Within HSEsol, Si substituting for Al in Ti-Cu-Al compound TiCu$_3$Al$_2$ in P6$_3$/mmc (1 out of 12) is found to have a mean density of states in a window of roughly ±0.4 eV centred on E$_F$ of 0.356 states/eV per atom. Within rVV10, NbHfSe$_2$Te$_2$ in Cm (remark: doubtful: the average over energy may be far from the value at the Fermi level itself, and can even change the other way) is found to have a mean density of states in a window of roughly ±0.4 eV centred on E$_F$ of 0.540 states/eV per atom. P substituting for O (next to 3 Hf and 3 Zr) in ordered Hf$_{0.75}$Zr$_{2.25}$O in R32 (1 out of 8) was studied in r2SCAN+D3(BJ), where its mean density of states in a window of roughly ±0.4 eV centred on E$_F$ equals 0.544 states/eV per atom. Within mBEEF, a neutral Zn-on-Pt antisite (site 1 of 3) in Sr2Pt4Zn3Al in P-4m2 (40-atom cell) is found to have a mean density of states in a window of roughly ±0.4 eV centred on E$_F$ of 0.370 states/eV per atom. Within r2SCAN meta-GGA, a neutral Ti-site vacancy (site 1 of 2) in zirconium titanium chromium nitride Zr$_2$Ti$_3$CrN$_6$ in C2/m (24-atom host supercell) is found to have a mean density of states in a window of roughly ±0.4 eV centred on E$_F$ of 0.316 states/eV per atom, a spin polarisation in the vicinity of the Fermi level of -4.20 %, a total magnetization of the cell of 4.431 μB and a maximum local spin moment of 2.486 μB. Within rVV10, Bi substituting for Mo (site 2 of 2) in titanium molybdenum tantalum selenide TiMo$_2$TaSe$_8$ in Pmm2 (1 out of 8) is found to have a mean density of states in a window of roughly ±0.4 eV centred on E$_F$ of 0.558 states/eV per atom. Within HISS, a neutral C-site vacancy (next to 6 W) in titanium tungsten carbide Ti$_2$W$_2$C$_3$ in R3m (28-atom host supercell) (remark: doubtful: the average over energy may be far from the value at the Fermi level itself, and can even change the other way) is found to have a mean density of states in a window of roughly ±0.4 eV centred on E$_F$ of 0.284 states/eV per atom. A neutral Sc interstitial in ScHf2Ga9 in P4/mmm (48-atom cell) was studied in r2SCAN+D3(BJ)-ATM, where its mean density of states in a window of roughly ±0.4 eV centred on E$_F$ equals 0.335 states/eV per atom. A neutral In-site vacancy (5-fold site) in Ba-Mg-In compound BaMgIn$_3$ in I4mm (25-atom host supercell) was studied in DFT (PBEsol), where its mean density of states in a window of roughly ±0.4 eV centred on E$_F$ equals 0.463 states/eV per atom. Within DFT (PBEsol), a neutral Al-site vacancy (next to 9 Al and 3 Cu) in Ti-Cu-Al compound TiCuAl$_2$ in P1 (36-atom host supercell) is found to have a mean density of states in a window of roughly ±0.4 eV centred on E$_F$ of 0.695 states/eV per atom. A neutral Nb-site vacancy (next to 3 Nb and 5 Ta) in Ta-Nb compound Ta$_6$Nb$_5$ in C2/m (33-atom host supercell) was studied in r2SCAN+SOC, where its mean density of states in a window of roughly ±0.4 eV centred on E$_F$ equals 1.264 states/eV per atom. Within TM, Ta substituting for Zr in hafnium zirconium titanium silicide HfZr$_2$TiSi$_8$ in Amm2 (1 out of 8) is found to have a mean density of states in a window of roughly ±0.4 eV centred on E$_F$ of 0.308 states/eV per atom.